rhombohedral BaSn3S4 (No. 160) by r2SCAN+rVV10 => volume 27.4 Å^3/atom
monoclinic Mg2Ta7H11 (No. 5) by DFT-r2SCAN => volume 9.5 Å^3/atom